We ran r²SCAN on YScZn4 (F-43m) and found that its N(EF) is 0.64 per eV per atom.
When Tm2Os3Ga10 (P4/mbm) is calculated with r²SCAN, the 5d-projected electron count per Tm site in the occupied bands is 2.3, the Tm 5d-band center vs. EF (occupied states) is -3.04 eV, the 5d-projected electron count per Os site in the occupied bands is 7.1, the Os 5d-band center vs. EF (occupied states) is -2.52 eV, the 4s-projected electron count per Ga site in the occupied bands is 1.0 and the Ga 4s-band center vs. EF (occupied states) is -7.17 eV.